Simulation summary

crystal	case	functional	remark	result
zinc blende AlN with Ga on 16.7% of the cation sites and La on 16.7% of the cation sites	stress-free, one quasi-random Al32Ga8La8N48 cell	LDA	not checked against measurements	cell parameter a 4.540 Å
rs-ZnO (16-f.u. supercell, 1 Zn replaced with Be)	space group R3m, zero stress, pseudocubic axes with a ≤ b ≤ c	LDA	not checked against measurements	lattice parameter along the a axis 4.208 Å; cell parameter along the b axis 4.208 Å; cell parameter along the c axis 4.208 Å; volume per f.u. 18.63 Å3; max(abs(α − 90°), abs(β − 90°), abs(γ − 90°)) 0.3 degrees
Li/Al co-doped rocksalt ZnO with 25% Li and 25% Al on the cation sites	σ = 0, single SQS configuration, Zn₂₄Li₁₂Al₁₂O₄₈	r2SCAN+rVV10	not checked against measurements	cell parameter a 4.143 Å
zinc blende Zn0.67Mg0.33O with La on 8.33% of the cation sites and compensating vacancies on 4.17% of the cation sites	stress-free, one quasi-random Zn26Mg16La4O48 cell	PBEsol	not checked against measurements	cell parameter a 4.613 Å
polar orthorhombic (Pca21) Hf₀.₅Zr₀.₅O₂ with Al on 9.38% of the cation sites and V on 9.38% of the cation sites	σ = 0, single SQS configuration, Hf₁₃Zr₁₃Al₃V₃O₆₄	LDA	not checked against measurements	cell parameter a 5.197 Å; unit-cell edge b 4.926 Å; unit-cell edge c 4.971 Å
zinc blende AlN with Mg on 6.25% of the cation sites and W on 2.08% of the cation sites	stress-free, one quasi-random Al44Mg3WN48 cell	LDA	not checked against measurements	cell parameter a 4.370 Å
wurtzite-structure GaN containing 16.7 at.% calcium and 16.7 at.% zirconium relative to total cations	(0001) film, ε_xx = ε_yy = 0%, single SQS cell (Ga₃₂Ca₈Zr₈N₄₈)	LDA	not checked against measurements	cell parameter a 3.325 Å; unit-cell edge c 5.239 Å
Li+P co-substituted GaN in the zinc blende structure (cation site fractions: Li 12.5%, P 12.5%)	σ = 0, single SQS configuration, Ga₃₆Li₆P₆N₄₈	r2SCAN	not checked against measurements	cell parameter a 4.444 Å
Mn-substituted wurtzite ZnO (25% cation-site substitution)	σ = 0, single SQS configuration, Zn₃₆Mn₁₂O₄₈	r2SCAN+rVV10	not checked against measurements; an electronic state is unsure	cell parameter a 3.261 Å; unit-cell edge c 5.238 Å
zincblende BeO with 33.3% Zn cation substitution	σ = 0, single SQS configuration, Be₃₂Zn₁₆O₄₈	PBEsol	not checked against measurements	cell parameter a 4.047 Å
nonpolar layered hexagonal AlN in which the layers are held flat and yttrium substitutes for 25% of the cations by filling neighboring basal layers in sequence	no external stress, supercell composition Al₃₆Y₁₂N₄₈	r2SCAN+rVV10	not checked against measurements	cell parameter a 3.587 Å; unit-cell edge c 4.266 Å
rock salt ZnO with S on 2.08% of the anion sites	no external stress, supercell composition Zn₄₈O₄₇S	LDA	not checked against measurements	cell parameter a 4.231 Å